| formula | space group | case | method | result |
|---|---|---|---|---|
| As2S2Se | R-3m | - | rev-vdW-DF2 | c33 41.39 GPa; c44 23.92 GPa; polycrystalline Poisson's ratio ν (Hill average) 0.225 |
| Nb₆Cr | C2/m, No. 12 | (010)-plane biaxial strain: +3% | PET-MAD-S 1.6 (machine-learned potential) | V/N 18 A^3/atom |
| BaCaSbH | P6₃mc, No. 186 | - | DFT-PBEsol | direction-averaged hole mass mh (harmonic mean) 1.341 m₀; Hill shear modulus 13.57 GPa; modulus of elasticity (Hill average) 35.05 GPa; c11 49.19 GPa; c12 21.79 GPa |
| Pt₂GaS₃ | Cm, No. 8 | - | DFT (r2SCAN) | ρ_calc 7.989 g/cm^3; average nearest-neighbor distance 2.285 angstrom; a-axis lattice constant 6.499 angstrom; unit cell dimension b 11.23 angstrom; c-axis lattice parameter 6.700 angstrom; conventional unit-cell parameter β 109.1 deg |